## •Si≡Si_2O defect in the near-interface region of HfO₂/SiO₂ on (001)-oriented Si (structural model 2), 0.5 Å into the Si from interface 1, the upper (001) face of Si against SiO2, total charge -1, reaction: Si-H + H in a bond of the channel → bare Si + H2
HSE06 results
remark: one path at one site in one model; the bonds that change differ from those named; an end point may not be fully relaxed; the products have a lower arrangement; this method missed its lab check
energy of the final state relative to the neutral dangling bond alone, H2 in the gas and an electron at the conduction edge of Si: 0.08 eV